Crystal  Symmetry  Theory  Debye temperature ΘD from the average sound velocity [K]
La4RhCu3  Pmm2, No. 25  DFT-PBEsol  158.4